Calculated properties

[DFT-PBE] Ge4 Si1 Sn1 (11-20) surface [P3m1, #156], 6.1 Å film, hydrogen-capped: theoretical energy gap = 1.1 eV